First-principles data

When an O atom (in C6H20HfN3O3Zr; bonded to H, Zr and Hf) of the adsorbed product of the step Zr-O-H* + Hf(NMe2)4 → Zr-O-Hf(NMe2)3* + HNMe2 (earlier: ZrCl4 binds at O-H and loses Cl as HCl, then H2O replaces the grafted group's Cl with OH, releasing HCl (three times)) on α-cristobalite SiO2(101) with 4.9 single silanols per nm² (coverage 0.61 per nm²) is calculated with r2SCAN ΔSCF on r2SCAN+rVV10 geometries (remark: not checked against measurements; the product may have lower forms), the core-level O 1s binding-energy shift (relative to O bonded to 2 H in gaseous H2O) is -2.22 eV, the initial-state part of the O 1s shift (relative to O bonded to 2 H in gaseous H2O) is 0.58 eV and the final-state (screening) part of the O 1s shift (relative to O bonded to 2 H in gaseous H2O) is -2.80 eV.

We ran harmonic transition-state theory on RPBE//rev-vdW-DF2 on the reaction cyclo[CH2CH2CHCHCH]* → CpH* + H* on Si-terminated tetragonal MoSi2(112) and found that its log10 of the backward rate constant in s⁻¹ (300 °C, per site at unit coverages) is 4.2.

We ran r2SCAN meta-GGA on a Zn atom (bonded to 5 O; 2.75 Å from the defect) at an O vacancy holding one H (charge -1; as H on metal; the missing O was bonded to 3 Ga; nearest metals Ga at 1.8 Å, Ga at 1.9 Å, Ga at 2.3 Å, Zn at 3.1 Å and Zn at 3.2 Å) in amorphous gallium-zinc oxide (1:1 Ga:Zn) (remark: such values missed their lab check; a learned potential made the glass; metals trap two of the electrons, and in HSE06 such forms are almost never as stable as charge +1) and found that its quadrupole coupling C_Q of ⁶⁷Zn is 13.2 MHz and its field-gradient asymmetry η is 0.57.

We ran r2SCAN-D4//ωB97X-D3(BJ) on the gas-phase electron-impact dissociative ionization e + O$_2$CH → HCO⁺ + O + 2e (parent molecule: the neutral radical of the formato ligand) (remark: not checked against measurements) and found that its thermochemical threshold energy at 0 K is 13.03 eV.

We ran PBEsol ΔSCF on r2SCAN+rVV10 geometries on a C atom (bonded to 3 H and C) of intact adsorbed HNEtMe on Si(100)-p(2×2) (clean, buckled dimers) (θ = 0.85 nm⁻²) (remark: not checked against measurements) and found that its core-level C 1s binding-energy shift (relative to C bonded to 3 H and C in gaseous HNEtMe) is -0.08 eV.

When the gas-phase dissociative ionization e⁻ + ZrCl3(NHtBu) → ZrCl3⁺ + NHtBu + 2 e⁻ is calculated with PBE0-D3(BJ)//ωB97X-D3(BJ) (remark: not checked against measurements), the thermochemical threshold energy at 0 K is 11.90 eV.

When a C atom (bonded to 2 F and C, and to Mo of the surface; one of 2 alike) of intact adsorbed hexafluorobutadiene on 0.5 ML O(3-fold hollow)/Mo(110)-(2×1) (θ = 0.89 nm⁻²) is calculated with r2SCAN+rVV10 (remark: a bond of the surface opens), the shortest bond length C-F is 1.37 Å, the longest bond length C-F is 1.44 Å, the bond length C-C is 1.49 Å, the bond length C-Mo (to the surface) is 2.23 Å and the height above the adsorbate-free surface's top heavy atom is 1.1 Å.

We ran r2SCAN meta-GGA on a Si dangling bond (backed by three Si, a model of the Pb1 centre) near the interface of SiO$_2$/Si(001) (0.6 Å into the Si from interface 2, total charge 0, reaction: Si-H + H′2 → Si-H′ + HH′) (remark: one path at one site in one model; the same calculation in HSE06 missed its lab check) and found that its energy of the initial state relative to the neutral passivated site alone and H2 in the gas is 0.34 eV, its energy of the transition state relative to the neutral passivated site alone and H2 in the gas is 2.85 eV and its energy of the final state relative to the neutral passivated site alone and H2 in the gas is 0.15 eV.